We ran HSE06 on interstitial fluorine in an m-HfO2(010) stack contacted on both sides by TiN(001) electrodes, with an O excess of 7.5 nm⁻² (0.6 Å from the electrode's outer plane at interface 1, 9.4×10¹³ per cm²) (remark: one site in one model; includes a wider rearrangement of the stack; not checked against measurements) and found that its formation energy with EF at the electrode Fermi level, relative to F2 molecules is -2.76 eV. When an O vacancy in a stack of monoclinic ZrO2(010) between TiN(001) electrodes with 5.5 more O per nm² (4.6 Å from the electrode's outer plane at interface 1, in the monoclinic ZrO2, at a site bonded to 3 Zr, 9.2×10¹³ per cm²) is calculated with HSE06 (remark: one site in one model; includes a wider rearrangement of the stack; not checked against measurements), the formation energy with EF at the electrode Fermi level, relative to O2 molecules is 4.30 eV, the gettering energy of this site's O into the electrode on an inner N site, the N moving towards the interface or into it (negative if exothermic) is 3.38 eV, the ΔE_scav for O from this site into a N vacancy already present in the electrode (< 0 favourable) is -0.15 eV and the ΔE_seg of O from this site to the nearer interface (negative = favourable) is 2.36 eV. We ran r2SCAN on N on O's site in a stack of monoclinic HfO2(001) between Ti3AlC(001) electrodes (8.7 Å from the electrode's outer plane at interface 1, in the monoclinic HfO2, at a site bonded to 3 Hf, 7.5×10¹³ per cm²) (remark: one site in one model; not checked against measurements) and found that its formation energy at the metal gate Fermi level, chemical potentials from N2 and O2 molecules is 2.90 eV.